Simulation summary

Compound, Symmetry, Theory, Result
SrCaRh2Zn, No. 44, PET-OMat-S (machine-learned potential), polycrystalline shear modulus in the Voigt-Reuss-Hill approximation 24.49 GPa; polycrystalline Young's modulus (Hill) 65.37 GPa; VRH Poisson's ratio 0.335; longitudinal wave velocity of the polycrystalline aggregate 4.038 km/s; shear sound speed (polycrystalline) 2.013 km/s; Debye temperature from elastic constants 240.3 K
tetragonal silicon disulfide, -, DFT-PBEsol, polycrystalline shear modulus in the Voigt-Reuss-Hill approximation 19.37 GPa; polycrystalline Young's modulus (Hill) 46.95 GPa; elastic stiffness coefficient c11 54.73 GPa; elastic stiffness coefficient c12 -3.25 GPa; elastic stiffness coefficient c13 26.64 GPa; elastic stiffness coefficient c33 48.22 GPa
LuHfNO2, No. 24, MACE-MPA-0 (machine-learned potential), polycrystalline shear modulus in the Voigt-Reuss-Hill approximation 90.04 GPa; polycrystalline Young's modulus (Hill) 233.7 GPa; VRH Poisson's ratio 0.298; longitudinal wave velocity of the polycrystalline aggregate 5.522 km/s; shear sound speed (polycrystalline) 2.962 km/s; Debye temperature from elastic constants 419.6 K
Mg2Zn3O5, No. 44, PET-OMAD-S (machine-learned potential), polycrystalline shear modulus in the Voigt-Reuss-Hill approximation 41.81 GPa; polycrystalline Young's modulus (Hill) 113.4 GPa; VRH Poisson's ratio 0.356; longitudinal wave velocity of the polycrystalline aggregate 6.421 km/s; shear sound speed (polycrystalline) 3.032 km/s; Debye temperature from elastic constants 445.5 K